Calculated properties

hexagonal BN [P6_3mc], wurtzite, uniaxial tension along [10-10], all other stress components relaxed by r²SCAN => true stress at 1% tensile strain 9.27 GPa, true stress at 2.5% tensile strain 22.3 GPa, true stress at 5% tensile strain 41.2 GPa, true stress at 7.5% tensile strain 56.3 GPa, true stress at 8.8% tensile strain 61.4 GPa, true stress at 10% tensile strain 65.8 GPa
interstitial Si near the interface of SiO2 on Si3N4, 1.8 Å into the amorphous SiO2 from interface 1, bonded to 1 N + 2 O + 1 Si at charge +2, bonded to 2 O + 2 Si at charge 0 by HISS (remark: one site in one model; shallow levels aren't counted; includes a wider rearrangement of the stack; the defect moves or rebonds away from this site) => stable charge state q at EF = EV (amorphous Si3N4) 2 e, most stable charge state when EF lies at the CBM of a-Si3N4 0.00 e
Ga-Zn-O in the amorphous phase (Ga:Zn at. ratio 2:1), 12 O atoms (those within 4 Å of the defect) at interstitial H (charge -1; as H on metal; nearest metals Ga at 1.7 Å, Zn at 1.8 Å, Ga at 2.2 Å, Zn at 3.0 Å and Ga at 3.1 Å) by r²SCAN (remark: not checked against measurements; a learned potential made the glass; usually not the lowest form at this charge; without the cell's charged background, about 0.2 eV higher per unit of positive charge) => initial-state contribution to the mean oxygen 1s binding-energy shift from the same atoms in the absence of the defect -0.24 eV
amorphous multicomponent oxide with In, Ga and Zn cations in a mole ratio of 3:2:1, Ga atom (bonded to 5 O; to 4 O without the defect; 3.95 Å from the defect) at an O vacancy holding one H (charge +1; as H on metal; the missing O was bonded to 3 In and 1 Ga; nearest metals In at 2.1 Å, In at 2.3 Å, In at 2.3 Å, Ga at 2.4 Å and Ga at 3.7 Å) by r²SCAN (remark: not checked against measurements; a learned potential made the glass; without the cell's charged background, about 0.2 eV higher per unit of positive charge; with the core hole its sign may differ) => Ga 1s BE shift (initial state only) vs. mean Ga BE of the defect-free film -0.34 eV, initial-state Ga 1s core-level shift (CLS) from the same atom's binding energy in the pristine structure -0.16 eV
In-Ga-O in the amorphous phase (In:Ga at. ratio 2:1), In atom (bonded to 5 O; to 6 O without the defect; 2.55 Å from the defect) at an O vacancy (charge +2; the missing O was bonded to 2 In and 1 Ga; nearest metals Ga at 2.0 Å, In at 2.3 Å, In at 2.6 Å, Ga at 2.9 Å and Ga at 3.7 Å) by LAK on r²SCAN geometries (remark: such values missed their lab check, which had only other elements; a learned potential made the glass) => C_Q(¹¹⁵In) 239 MHz
fourth transition state in the aqueous oxidation of the Zn-S bond of Zn(OH)(H2O)2-SH (a cluster model of ZnS) by Br2, 3 further explicit waters, etchant at 1 mol/L, multistep oxidation; at this point: Zn-S breaks by B3LYP-D4/C-PCM => Zn(central)–S(leaving) bond length 3.023 Å, magnitude of the imaginary vibrational frequency 80 cm-1
amorphous Ga2O3, Ga atom (bonded to 6 O; 3.05 Å from the defect) at an O vacancy holding one H (charge +1; as H on metal; the missing O was bonded to 3 Ga; nearest metals Ga at 1.9 Å, Ga at 2.1 Å, Ga at 2.1 Å, Ga at 3.0 Å and Ga at 3.2 Å) by r²SCAN (remark: not checked against measurements; a learned potential made the glass; without the cell's charged background, about 0.2 eV higher per unit of positive charge; with the core hole its sign may differ) => Ga 1s BE shift (initial state only) vs. mean Ga BE of the defect-free film -0.22 eV, initial-state Ga 1s core-level shift (CLS) from the same atom's binding energy in the pristine structure 0.10 eV
exchange reaction NbHCl4(g) + BH3(g) → NbH2Cl3(g) + BH2Cl(g) by ωB97X-D3(BJ) => length of the newly formed Nb–H bond in the first product 1.72 Å, Mayer's bond order for the new niobium-hydrogen bond in the first-listed product 0.94, Hirshfeld partial charge on the Nb atom of the first product 0.67 e